r2SCAN meta-GGA gives a statistically disordered mixed crystal of Mo0.5W0.5C [P-6m2] an E_form of -0.17 eV per atom. r²SCAN+rVV10 predicts that CaIrSn [P4/nmm] has an E_form of -0.61 eV per atom. r2SCAN meta-GGA predicts that a statistically disordered mixed crystal of Rh0.5Pt0.5 [Fm-3m] has an E_form of -0.02 eV per atom. r²SCAN+rVV10 predicts that AgMg2InSe4 [I-42m] has an E_form of -0.97 eV per atom. r²SCAN+rVV10 predicts that PrErH2Cl4 [P-6m2] has an E_form of -2.08 eV per atom. r2SCAN meta-GGA gives Si3C [P-4m2] an E_form of 0.26 eV per atom. r²SCAN+rVV10 predicts that a statistically disordered mixed crystal of WTe0.515S1.485 [R3m] has an E_form of -0.67 eV per atom. r²SCAN+U predicts that YCrTeO6 [P-31c] has an E_form of -2.41 eV per atom.